HSE06 on r2SCAN geometries run on amorphous indium-zinc oxide (1:3 In:Zn), Zn atom (bonded to 4 O; 3.37 Å from the defect) at interstitial H (charge -1; as H on metal; nearest metals Zn at 1.6 Å, Zn at 2.4 Å, Zn at 2.4 Å, Zn at 2.7 Å and Zn at 3.2 Å) (remark: such values missed their lab check; a learned potential made the glass; usually not the lowest form at this charge; includes a lasting rearrangement of the glass) finished: QCC C_Q for Zn-67 = -12.6 MHz
r²SCAN run on interstitial H at the Σ5 (310)[001] symmetric tilt grain boundary in fcc Cu, one H atom per 0.20 nm² of boundary, pulled along its normal at 0 K with the lateral lattice held, 40-site bicrystal 3.6 Å across at its narrowest with boundaries 12 Å apart, strain counted from the clean bicrystal's length, tension positive (remark: not fully relaxed) finished: σn at ε = 21% = 8.6 GPa
r²SCAN run on amorphous In-Zn oxide (In:Zn = 5:1), Zn atom (bonded to 4 O; 3.96 Å from the defect) at an O vacancy (charge +2; the missing O was bonded to 3 In; nearest metals In at 2.2 Å, In at 2.4 Å, In at 2.7 Å, Zn at 2.9 Å and In at 3.4 Å) (remark: such values missed their lab check; a learned potential made the glass) finished: QCC C_Q for Zn-67 = 20.7 MHz, ηQ = 0.65
RPBE//rev-vdW-DF2 run on SiH2Cl2* → SiH2Cl* + Cl* on I-precovered, Si-terminated TaSi2(10-12) (6.5 I/nm²), 1.53 nm² cell (remark: the layer rearranges into a higher form than its reference, and a lower one may exist; the search may have missed a lower arrangement of the layer; it binds differently on the clean surface) finished: transition-state destabilisation relative to the clean surface, both energies referenced to the gas (positive = less stable) = 2.90 eV
HSE06 on r2SCAN geometries run on amorphous In-Ga-Zn oxide (In:Ga:Zn = 1:1:4), Zn atom (bonded to 4 O; 2.36 Å from the defect) at an O vacancy holding one H (charge -1; as H on metal; the missing O was bonded to 1 In and 2 Zn; nearest metals Zn at 1.6 Å, Zn at 1.8 Å, In at 1.8 Å, In at 2.8 Å and Zn at 2.8 Å) (remark: such values missed their lab check; a learned potential made the glass; metals trap two of the electrons, and in HSE06 such forms are almost never as stable as charge +1) finished: QCC C_Q for Zn-67 = -32.3 MHz
r2SCAN on HSE06 geometries run on monoclinic hafnium dioxide, carbon-titanium pair (C_O–Ti_Hf), charge +1, spin 1/2, on the O site with 3 Hf at a mean 2.08 Å, about C1 symmetry, nucleus: O with 1 C at 1.39 Å, 1 Ti at 2.06 Å and 2 Hf at 2.34 to 2.56 Å, 1.39 Å from the atom with the most spin (remark: this charge is never the stable one) finished: nuclear quadrupole coupling constant of ¹⁷O = -6.98 MHz, N↑ − N↓ in the atom's Voronoi cell = 0.105 electrons
HISS run on Si vacancy near the HfO2/Si(001) interface, 3.0 Å into the Si from interface 2, the lower (001) face of Si against HfO2, at a site bonded to 4 Si, Fermi level at the VBM of Si, against Si (remark: one site in one model; a nearby site is lower; a lower state of another sort isn't counted; not converged with the cell's size; not checked against measurements) finished: ΔHf (q = +1) = 3.59 eV
r²SCAN run on α-quartz silicon dioxide, magnesium-phosphorus pair (Mg_Si–P_Si), net spin 0 μB at charge +1 and 1 μB at charge 0, in a metastable form at charge 0 (remark: it has rearranged away from the named sites; the spin is unsure; one vibration describes it poorly; one charge would lose its carrier to a band; such values missed their lab check) finished: ħΩ (charge +1, +1/0 configuration coordinate) = 49 meV, SHR in charge state 0, from the geometry of charge state +1 = 210, ħΩ (charge 0, +1/0 configuration coordinate) = 24 meV, PL FWHM (0 K, electron capture, initial charge +1) = 0.99 eV
LAK on r2SCAN geometries run on InGaZnO4 in the R3m structure with 11.1% P occupancy of the Zn positions (dopant density 1.4×10²¹ cm⁻³), crystal with Ga and Zn in separate layers, periodic array of neutral dopants, at the undoped r2SCAN lattice, site symmetry m, no spin-orbit coupling (remark: not checked against measurements; the host is distorted throughout the cell; another form is close in energy, and other methods may prefer it) finished: zone-folding-corrected Fermi velocity ratio vF(doped)/vF(undoped band) = 0.90, spectral weight of the band crossing EF after unfolding = 87 %, projection of the band onto P atoms at the Fermi surface = 1.7 %, contribution of the replaced host atom to the band at the Fermi surface before doping = 0.9 %
optB88-vdW//rev-vdW-DF2 run on the reaction SiHCl3* → SiHCl2* + Cl* on Si-terminated C54-TiSi2(111) precovered with 5.9 I per nm², 1.36 nm² cell (remark: the same calculation in rev-vdW-DF2 missed its lab check on clean surfaces' barriers; the surface itself rearranges; an adsorbed state may be short-lived; the layer has a lower arrangement that the search missed; only an estimate, as no saddle converged) finished: transition-state energy relative to the separately adsorbed products = 1.54 eV
HSE run on luzonite AlAs4Ga3, interstitial ruthenium (Ru_i), an ordered alloy (remark: a lower state may be missing; this method missed its lab check on levels) finished: ZPL energy for electron capture by the +1 charge state = 0.97 eV, lattice relaxation energy for electron capture by the +1 charge state = 0.18 eV, avg. phonon energy (e⁻ capture at q = +1) = 24 meV, lower bound on the electron–phonon coupling strength (Huang–Rhys S) for electron capture at defect charge +1 = 7.7, classical barrier for electron capture by multiphonon emission at a center of charge +1 = 0.86 eV, photoluminescence peak energy for radiative recombination of a conduction-band electron with the defect in charge state +1 = 0.79 eV
r2SCAN+rVV10 run on hydroxylated hexagonal La2O3(0001) with a surface OH concentration of 10.0 × 10¹⁴ cm⁻², reaction O-Hf(NMe2)3* + H2O → O-Hf(NMe2)2(OH)* + HNMe2 (co-reactant's ligand exchange; following O-H* + Hf(NMe2)4 → O-Hf(NMe2)3* + HNMe2; the grafted Hf is bonded to one O and two OH of the surface), 1.20 nm² cell (remark: this method missed its lab check on barriers; a higher saddle may lie on the way; the saddle covers only a later part of the step; the saddle covers only part of the step) finished: barrier for the back reaction of the adsorbed products = 0.01 eV
rev-vdW-DF2 run on bilayer of GaSe-type GaInS2 (S-Ga-In-S from the bottom) on GaSe in AbbA CaaC stacking, sites lettered from the bottom, anions in capitals, strained to a common lattice (remark: not checked against measurements; sensitive to the choice of valence shells) finished: ΔE_stack w.r.t. AbbA BccB = 1.74 meV per unit cell, d_int (distance between the layers' facing atomic planes) = 3.152 Å
rev-vdW-DF2 run on HCHO* → CH2* + O* on Ru(0001) already carrying 2.0 × 10¹⁴ CH2CHCHCH2/cm², 1.02 nm² cell finished: length of the breaking C-O bond in the transition state = 1.95 Å, absolute value of the transition-state imaginary frequency, frozen slab = 482 cm^-1, Q_ads^TS (Bader, net) = -0.92 e, ZPE difference between transition state and initial state = -0.02 eV
ωB97M-V/SMD//B3LYP-D4 run on aqueous oxidation of the Si-Sb bond of SiH2(OH)-SbH2 (a cluster model of antimony-doped silicon) by HO2⁻, 3 further explicit waters, etchant at 1 mol/L, multistep oxidation (remark: this method missed its lab check) finished: Gibbs free energy of activation ΔG‡ at 25 °C for the greatest climb from the reactants or any previously reached minimum (whether or not on the path) = 53.4 kJ/mol, log10 of the pseudo-first-order Eyring rate constant per bond in s⁻¹ at 25 °C and 1 mol/L etchant = 3.4
HSE06 at r2SCAN's lattice run on β-gallia (C2/m, monoclinic), germanium-oxygen pair (Ge_Ga–O_i), charge +1, at a 6-fold site of Ga and a 3-fold site of O, C1 symmetry finished: d(O–O) at the defect = 1.400 Å